Calculated properties

Compound & Symmetry & System & Method & Result \\
\hline
rhombohedral SnGeSeTe(010) surface & R3m, no. 160 & 10.4-Å-thick slab & r2SCAN-L & calculated lowest direct band-gap energy E$_{dir}$ 0.608 eV \\
monoclinic W$_{2}$S$_{3}$Te & C2/m, no. 12 & atomically thin sheet, 4-layer-thick film & HISS & calculated lowest direct band-gap energy E$_{dir}$ 1.969 eV; m$_{h}$* (harmonic average over directions) 0.614 m_0 \\